DFT results

According to MACE-MPA-0+D3(BJ) (machine-learned potential), orthorhombic SiS2 (-1.2% biaxial strain in the (100) plane) has an elastic strain energy of 1.602 meV atom⁻¹ and an average in-plane stress (σ_xx + σ_yy)/2 (tensile > 0) of -0.884 GPa.
At the PBEsol level, rock-salt PbSe (Fm-3m) (-0.5% biaxial strain in the (111) plane) shows an elastic strain energy of 0.373 meV atom⁻¹ and an average in-plane stress (σ_xx + σ_yy)/2 (tensile > 0) of -0.347 GPa.
At the GFN1-xTB (tight binding) level, zinc-blende InP (F-43m) (-1.5% biaxial strain in the (111) plane) shows an elastic strain energy of 4.611 meV atom⁻¹ and an average in-plane stress (σ_xx + σ_yy)/2 (tensile > 0) of -1.874 GPa.
At the r²SCAN level, cristobalite-type BPO4 (+1.5% biaxial strain in the (001) plane, other dimensions held) shows an elastic strain energy of 0.963 meV atom⁻¹ and an average in-plane stress (σ_xx + σ_yy)/2 (tensile > 0) of 1.687 GPa.
According to PET-OMAD-S (machine-learned potential), MgZnO2 (R-3m) (+0.8% uniaxial strain along [1-100]) has an elastic strain energy of 0.479 meV atom⁻¹ and a uniaxial stress (+ tensile, − compressive) of 1.959 GPa.
According to PET-OMAD-S (machine-learned potential), alpha-Ti (P63/mmc) (-2.4% biaxial strain in the (0001) plane) has an elastic strain energy of 11.25 meV atom⁻¹ and an average in-plane stress (σ_xx + σ_yy)/2 (tensile > 0) of -4.474 GPa.
According to PET-MAD-S 1.6 (machine-learned potential), rock-salt ZrN (+1.5% shear strain between [110] and [001]) has an elastic strain energy of 0.827 meV atom⁻¹ and a shearing stress (τ) of 1.465 GPa.
At the AM05 level, zinc-blende ZnS (+0.5% uniaxial strain along [111]) shows an elastic strain energy of 0.178 meV atom⁻¹ and a uniaxial stress (+ tensile, − compressive) of 0.548 GPa.
According to EAM (force field), fcc Cu (-1.6% biaxial strain in the (001) plane) has an elastic strain energy of 1.882 meV atom⁻¹ and an average in-plane stress (σ_xx + σ_yy)/2 (tensile > 0) of -1.599 GPa.
At the PET-MAD-S 1.6 (machine-learned potential) level, Ni2Ta (I4/mmm) (+2% uniaxial strain along [110], other dimensions held) shows an elastic strain energy of 5.627 meV atom⁻¹ and a uniaxial stress (+ tensile, − compressive) of 6.891 GPa.
At the PET-OMat-S (machine-learned potential) level, ordered Ga0.5Al0.5N (P4/mmm) (-0.75% uniaxial strain along [110]) shows an elastic strain energy of 0.397 meV atom⁻¹ and a uniaxial stress (+ tensile, − compressive) of -1.892 GPa.
According to PET-MAD-S 1.6 (machine-learned potential), ThCr2Si2-type Cu2BaS2 (-3% biaxial strain in the (001) plane) has an elastic strain energy of 15.54 meV atom⁻¹ and an average in-plane stress (σ_xx + σ_yy)/2 (tensile > 0) of -4.713 GPa.
At the PBEsol level, tetragonal PtS (-3% biaxial strain in the (001) plane) shows an elastic strain energy of 16.66 meV atom⁻¹ and an average in-plane stress (σ_xx + σ_yy)/2 (tensile > 0) of -4.846 GPa.
At the PET-OMat-S (machine-learned potential) level, InNaO2 (R-3m) (-0.5% uniaxial strain along [0001]) shows an elastic strain energy of 0.122 meV atom⁻¹ and a uniaxial stress (+ tensile, − compressive) of -0.603 GPa.
According to EDIP (force field), 2H-SiC (-2.25% biaxial strain in the (10-10) plane, other dimensions held) has an elastic strain energy of 18.48 meV atom⁻¹ and an average in-plane stress (σ_xx + σ_yy)/2 (tensile > 0) of -13.08 GPa.
According to PET-MAD-S 1.6 (machine-learned potential), zinc-blende CdS (F-43m) (-0.75% biaxial strain in the (111) plane) has an elastic strain energy of 0.766 meV atom⁻¹ and an average in-plane stress (σ_xx + σ_yy)/2 (tensile > 0) of -0.662 GPa.
According to PET-MAD-S 1.6 (machine-learned potential), Ge2SiC (P-4m2) (-1% uniaxial strain along [001]) has an elastic strain energy of 0.807 meV atom⁻¹ and a uniaxial stress (+ tensile, − compressive) of -1.558 GPa.
According to PET-MAD-S 1.6 (machine-learned potential), ordered Ge0.25Si0.75 (P-4m2) (+1.5% shear strain between [110] and [001]) has an elastic strain energy of 0.842 meV atom⁻¹ and a shearing stress (τ) of 0.911 GPa.
According to PBEsol, NiAs-type SnAu (+3% biaxial strain in the (11-20) plane) (remark: doubtful) has an elastic strain energy of 10.43 meV atom⁻¹.
According to PET-OMAD-S (machine-learned potential), Ir3Hf (Pm-3m) (-1.2% biaxial strain in the (001) plane) has an elastic strain energy of 5.859 meV atom⁻¹ and an average in-plane stress (σ_xx + σ_yy)/2 (tensile > 0) of -5.251 GPa.
At the GFN1-xTB (tight binding) level, zinc-blende BP (-3% uniaxial strain along [111]) shows an elastic strain energy of 12.61 meV atom⁻¹ and a uniaxial stress (+ tensile, − compressive) of -11.40 GPa.
At the PET-OMat-S (machine-learned potential) level, Al3NP2 (P3m1) (+0.8% biaxial strain in the (11-20) plane) shows an elastic strain energy of 1.315 meV atom⁻¹ and an average in-plane stress (σ_xx + σ_yy)/2 (tensile > 0) of 1.517 GPa.
According to PET-OMAD-S (machine-learned potential), ScInN2 (P4/mmm) (+3.6% shear strain between [001] and [110]) has an elastic strain energy of 5.866 meV atom⁻¹ and a shearing stress (τ) of 4.374 GPa.
At the PET-MAD-S 1.6 (machine-learned potential) level, rock-salt NaBr (Fm-3m) (-1.5% biaxial strain in the (110) plane) shows an elastic strain energy of 1.691 meV atom⁻¹ and an average in-plane stress (σ_xx + σ_yy)/2 (tensile > 0) of -0.692 GPa.